Computed values

At the MACE-MPA-0+D3(BJ) (machine-learned potential) level, BST50 (BaSrTi2O6) (Cm, no. 8) (+1% biaxial strain in the (001) plane) shows a V/N of 12.7 Å^3/atom.
According to optB88-vdW, L12 NbRu3 (Pm-3m) (at 10 GPa) has a V/N of 14.5 Å^3/atom.